HSE06 run on monoclinic ordered Ga0.4Al0.6P0.2Sb0.4As0.4 [#5] finished: energy of mixing ΔE_mix (reference states: Ga2Al3PAs4 and Ga2Al3PSb4, both in space group Imm2) = 12.64 meV/atom